First-principles data

At the PBEsol level, Rb2AuI (P4/mmm) shows an electron band mass of 0.38 mₑ. At the PBEsol level, Sr$_3$OS$_2$ (P$\bar{3}$m1, #164) shows an electron band mass of 0.43 mₑ.